First-principles data

r2SCAN+rVV10 gives K$_2$LaSbTe$_4$ (P2/m) a quadrupole coupling size (Sb) of 33.5 MHz and a highest NQR line (Sb) of 8.91 MHz.
r2SCAN+rVV10 gives BiSb$_3$Te$_4$Y$_8$ (R$\bar{3}$m) a quadrupole coupling size (Sb) of 20.6 MHz and a highest NQR line (Sb) of 6.17 MHz.